{"compound": "H interstitial defect in a low-density amorphous InGaZnO4 network (5.53 g cm⁻³)", "system": "O–(2 Ga, 2 Zn) sites, mean value", "method": "DFT (r2SCAN)", "remark": "a learned potential made the glass; not checked against measurements", "energy relative to the average O site (charge +1) [eV]": 0.13}
{"compound": "amorphous HfO2 with 6.7 OH per nm²", "system": "reaction O-[C3H9Si]* + Hf(NMe2)4 → O-Hf(NMe2)3* + [C3H9Si]NMe2 (Hf(NMe2)4 = tetrakis(dimethylamido)hafnium) at a full inhibitor layer of hexamethyldisilazane (bound by SiMe3(NHSiMe3) + H* → SiC3H9* + SiC3H11N; 2.5 per nm²), 1.19 nm² cell, gas at 10 Pa", "method": "transition-state theory on HSE06-D3(BJ)//r2SCAN+rVV10", "remark": "not checked against measurements; an unconfirmed saddle; one patch of a glass that a learned potential made; other bonds change too; with estimated vibrations", "log10 of the net rate per site in s⁻¹, ignoring competing reactions (150 °C)": -20.8, "log10 of the net rate per site in s⁻¹, ignoring competing reactions (250 °C)": -18.3, "log10 of the net rate per site in s⁻¹, ignoring competing reactions (350 °C)": -16.7}
{"compound": "α-cristobalite SiO2(101) with 4.9 single silanols per nm²", "system": "N atom (in C6H19GaN3; bonded to 2 C and Ga) of reacted Ga(NMe2)3 (turned into C6H19GaN3 (with H from the slab, on O)), coverage 0.61 per nm²", "method": "PBEsol ΔSCF on r2SCAN+rVV10 geometries", "remark": "not checked against measurements; other products may be lower", "core-level N 1s binding-energy shift (relative to N bonded to 2 C and Ga in gaseous Ga(NMe2)3) [eV]": -0.02}
{"compound": "zinc blende Al0.75Sc0.25N in which O replaces 6.25% of the anions and 2.08% of the cation sites are vacant for charge compensation", "system": "0 GPa, Al35Sc12N45O3 quasirandom supercell, single configuration", "method": "HSE06 on r2SCAN+rVV10 geometries", "remark": "not checked against measurements", "highest filled level relative to the wurtzite phase's (aligned at the anions) [eV]": 0.57, "lowest empty level relative to the wurtzite phase's (aligned at the anions) [eV]": -0.89}
{"compound": "Si dangling bond (backed by three Si) with added H near the interface of SiO2 on Si(001) (model 3)", "system": "at a depth of 0.9 Å in the Si from interface 2", "method": "hybrid DFT (HSE06)", "remark": "one site in one model; a lower structure may be missing; this method missed its lab check", "binding energy (positive if bound) relative to interstitial H 8.3 Å into the Si (Fermi level at the VBM of Si) [eV]": 1.98, "binding energy (positive if bound) relative to interstitial H 8.3 Å into the Si (Fermi level at mid-gap of Si) [eV]": 2.54, "binding energy (positive if bound) relative to interstitial H 8.3 Å into the Si (Fermi level at the CBM of Si) [eV]": 2.18}
{"compound": "an SnS-type monolayer of GeSe", "system": "at +2% biaxial strain, relaxed from a polar start", "method": "r2SCAN+rVV10", "remark": "not checked against measurements", "shortest Ge-Se distance (Ge with 5 neighbors) [Å]": 2.52, "longest Ge-Se distance (Ge with 5 neighbors) [Å]": 3.56}
{"compound": "N vacancy with added F near the interface of pseudomorphic Al0.25Ga0.75N on GaN(0001)", "system": "depth 1.6 Å in the GaN, Ga-polar (0001) face against Al0.25Ga0.75N, interface 1", "method": "DFT (r2SCAN)", "remark": "one site in one model; not checked against measurements", "passivation reaction energy (negative if exothermic) exchanging atoms with F2 molecules (Fermi level at mid-gap of GaN) [eV]": -4.29, "passivation reaction energy (negative if exothermic) from HF, releasing 1/2 H2 (Fermi level at mid-gap of GaN) [eV]": -1.47}
{"compound": "aqueous cleavage of the Si-Si bond of SiH2-SiH2 in the ring SiH2(SiH2)3 (a cluster model of amorphous silicon) by F⁻", "system": "3 additional explicit water molecules, 1 M etchant, associative mechanism", "method": "LC-ωPBE-D3(BJ)/SMD//B3LYP-D4", "remark": "this method missed its lab check", "Gibbs energy barrier at 25 °C (largest rise from the reactants or any minimum reached first) [kJ/mol]": 62.7, "log10 of the Eyring rate per bond in s⁻¹ (25 °C, 1 mol/L of etchant)": 1.8}
{"compound": "zinc-blende GeSi", "system": "substitutional S on the Si site (SSi), chemically ordered alloy, defect charge +2, point group T_d", "method": "PBEsol at r2SCAN's lattice", "mean distance from S to 4 Ge neighbours (for the defect's S, 64-site cell, one k-point) [Å]": 2.508}
{"compound": "aqueous wet-etch step in which two HF together break the Hf-O bond of the HfO2 model Hf(OH)3-OHf(OH)3", "system": "3 extra explicit H2O, [etchant] = 1 M (pre-associated), not the lowest path found, metal first coordinates the incoming group", "method": "ωB97M-V/C-PCM//B3LYP-D4", "remark": "this method missed its lab check; the metal has fewer neighbors than in many solids, so may react far more easily than its film; the metal may hold too few waters; ωB97M-V's barriers on metals are below measured ones; forms with a further bridge, which can be much lower, were left out", "Gibbs energy barrier at 25 °C (largest rise from the reactants or any minimum reached first) [kJ/mol]": 74.6}
{"compound": "BN", "space_group": "F-43m", "system": "Zn migration by the interstitial mechanism, path: the lowest for long-range travel, charge +2", "method": "hybrid DFT (HSE06)", "remark": "a rival form or path lies close; not checked against measurements", "lowest principal value of the saddle's elastic dipole less the ground state's orientation average (positive if it expands the crystal) [eV]": -8.0, "middle principal value of the saddle's elastic dipole less the ground state's orientation average (positive if it expands the crystal) [eV]": -0.9, "highest principal value of the saddle's elastic dipole less the ground state's orientation average (positive if it expands the crystal) [eV]": 20.3}
{"compound": "gas-phase ligand exchange NiCp2 + Al(CH3)3 → Ni(CH3)Cp + Al(CH3)2Cp", "method": "PBE0-D3(BJ)//ωB97X-D3(BJ)", "remark": "not checked against measurements; one step's saddle wasn't found in DFT", "transition-state enthalpy at 298 K (relative to the separated reactants, triplet path, step 1 of 2) [kJ/mol]": 25.2}
{"compound": "bare CoSi2(111), ending in a Si-Co-Si trilayer", "system": "Sn atom (bonded to 4 N, and to Co and Si of the surface) of intact adsorbed Sn(NMe2)4, coverage 0.91 per nm²", "method": "r2SCAN on r2SCAN+rVV10 geometries", "remark": "partly dissociated, with a bond stretched by over 18%; at best metastable, as a reacted form is lower", "Bader charge of Sn (ground state) [e]": 1.47, "Bader charge of Sn (with the core hole, counting its charge) [e]": 1.50, "adsorbate's gain of Bader electrons with the core hole (which overstates the charge transfer)": 0.83}
{"compound": "amorphous indium gallium oxide with an atomic In:Ga ratio of 1:2", "system": "O atom (bonded to 2 In and 1 Ga; 3.67 Å from the defect) at interstitial H (charge -1; as a hydroxyl; nearest metals Ga at 2.5 Å, In at 2.6 Å, Ga at 2.6 Å, In at 2.8 Å and Ga at 2.9 Å)", "method": "LAK on r2SCAN geometries", "remark": "such values missed their lab check; a learned potential made the glass; metals trap two of the electrons, and in HSE06 such forms are almost never as stable as charge +1; includes a lasting rearrangement of the glass", "quadrupole coupling C_Q of ¹⁷O [MHz]": 4.39}
{"compound": "reaction Mo((CH3)3CN)2(N(CH3)2)2* → Mo(CH3C(CH2)(CH3)N)((CH3)3CN)(N(CH3)2)2* + H* on Mo(321)", "method": "r2SCAN+rVV10//rev-vdW-DF2", "remark": "this method puts whole depositions too far uphill", "reaction energy (each species adsorbed separately) [eV]": -1.39}
{"compound": "gaseous CoCp(NH3)⁺", "system": "cation of: ammine(cyclopentadienyl)cobalt", "method": "ωB97M-V//ωB97X-D3(BJ)", "ground-state spin multiplicity": 4}
{"compound": "isolated neutral Cr–Fe atom pair", "system": "lowest-lying electronic state obtained", "method": "scalar-relativistic r2SCAN", "energy of the next electron configuration found above the lowest (1 Å apart) [eV]": 0.06, "energy of the next electron configuration found above the lowest (1.1 Å apart) [eV]": 0.24, "energy of the next electron configuration found above the lowest (1.2 Å apart) [eV]": 0.47, "energy of the next electron configuration found above the lowest (1.3 Å apart) [eV]": 0.68, "energy of the next electron configuration found above the lowest (1.4 Å apart) [eV]": 0.67, "energy of the next electron configuration found above the lowest (1.5 Å apart) [eV]": 0.54}
{"compound": "gas-phase dissociative attachment (e + SnH3(NCO) → NCO + SnH3⁻)", "method": "B2GP-PLYP-D3(BJ)//ωB97X-D3(BJ)", "remark": "not checked against measurements", "thermochemical threshold energy at 0 K [eV]": 2.20}
{"compound": "β-Si3N4", "space_group": "P63/m", "system": "Al on Si's site next to C on Si's site, charge 0, spin 1/2, about C1 symmetry, nucleus: Si with 4 N at 1.72 to 1.74 Å, 1.72 Å from the atom with the most spin, the lower in isotropic coupling's size of 2 such", "method": "r2SCAN on HSE06 geometries", "net spin on the atom (in its Voronoi cell) [electrons]": 0.008}
{"compound": "N/Ti-terminated TiN(100) with adsorbed CHCHCHCHCH", "method": "optB88-vdW//rev-vdW-DF2", "remark": "the same calculation in rev-vdW-DF2 missed its lab check", "formation energy (against CH4(g) and H2(g)) [eV]": 6.72}
{"compound": "RuCp(CO) adsorbed on Ru(10-15)", "method": "r2SCAN+rVV10//rev-vdW-DF2", "remark": "the same calculation in rev-vdW-DF2 missed its lab check", "formation energy (against Ru(s), CH4(g), H2O(g) and H2(g)) [eV]": 4.76}
{"compound": "NiSi2 (nickel disilicide)", "space_group": "Fm-3m", "system": "freestanding (111) thin film (t = 1.24 nm), conduction along [10-1] at 300 K, slab of 12 atomic layers cleaved to leave Si 0.78 Å above the underlying Ni plane on each face, ordered array of 8 O adatoms per nm² on the upper face", "method": "RPBE on rescaled r2SCAN geometries", "remark": "not checked against measurements", "ballistic conductance per width (Fermi level shifted by -0.2 eV) [G₀/nm]": 4.99, "ballistic conductance per width (Fermi level shifted by -0.1 eV) [G₀/nm]": 6.35, "ballistic conductance per width (Fermi level shifted by +0.1 eV) [G₀/nm]": 7.62, "ballistic conductance per width (Fermi level shifted by +0.2 eV) [G₀/nm]": 7.29}
{"compound": "*TaF5 + *AlH2 → *TaF4 + *AlH2F on Al-terminated Al3Ta(110)", "method": "RPBE//rev-vdW-DF2", "activation barrier from the separately adsorbed reactants [eV]": 0.05}
{"compound": "gas-phase dissociation Ru(CO)4(PMe3)⁺ → Ru(CO)3(PMe3)⁺ + CO", "method": "ωB97M-V//ωB97X-D3(BJ)", "remark": "not checked against measurements; far from the other functionals", "dissociation energy at 0 K [eV]": 1.12}